DFT results

| Formula | Symmetry | Case | Theory | Remark | γ_surf [J/m2] |
|---|---|---|---|---|---|
| (10-10) Ga1 Pb1 Y1 surface | P-62m | 13.3 Å thick layer | LDA | doubtful: it includes the strain energy of another functional's geometry | 0.97 |
| Nb2CN | Imm2 | (100) surface, 4.5 Å film | PET-OMAD-S (machine-learned potential) | - | 2.82 |
| (1 0 0) Co1 Ge1 Ir1 Si1 surface | P2_1 | 18.8 Å thick layer | PBEsol | doubtful: it includes the strain energy of another functional's geometry | 1.52 |
| (0 0 1) rutile hafnium dioxide surface | - | 4.9 Å thick layer | PBE | - | 2.24 |
| NbWSi4 | Cmmm | (100) surface, 9.1 Å film | r2SCAN | doubtful: it includes the strain energy of another functional's geometry | 2.23 |
| (1 0 0) dizirconium silicide surface | I4/mcm | 13.1 Å thick layer | LDA | doubtful: it includes the strain energy of another functional's geometry | 2.75 |
| AlB2N3 | Imm2 | (100) surface, 4.1 Å film | PET-OMAD-S+D3(BJ) (machine-learned potential) | - | 2.56 |
| (0 0 1) C1 N2 Ti3 surface | Immm | 4.5 Å thick layer | WC | doubtful: it includes the strain energy of another functional's geometry | 3.21 |
| Y2CoAgSb2 | R3m | (11-20) surface, 4.6 Å film | PET-MAD-S 1.6 (machine-learned potential) | - | 1.07 |
| InGa | Pm-3m | (110) surface, 7.5 Å film | PBEsol | - | 0.45 |
| (11-20) delafossite PdCoO2 surface | R-3m | 7.2 Å thick layer | PET-MAD-S 1.6 (machine-learned potential) | - | 1.95 |
| (1 1 0) N2 Ti1 V1 surface | P4/mmm | 8.3 Å thick layer | PET-OMat-S (machine-learned potential) | - | 0.87 |
| MgSn2Br6 | P-31m | (10-10) surface, 6.1 Å film | PET-OMAD-S (machine-learned potential) | - | 0.18 |
| (11-20) C1 Ge1 Si1 surface | P3m1 | 9.9 Å thick layer | PBEsol | - | 1.04 |
| (0 1 0) Pd3 Rb2 Se4 surface | Fddd | 11.3 Å thick layer | revPBE | doubtful: it includes the strain energy of another functional's geometry | 0.65 |
| (0 1 0) β-TaNO surface | P2_1/c | 7.5 Å thick layer | BLYP | doubtful: it includes the strain energy of another functional's geometry | 2.85 |